Calculated properties

1. Ga4NAs2Sb in I-4, P substituting for N, 1 in 4: DFT (PBEsol) substitution energy -0.3 eV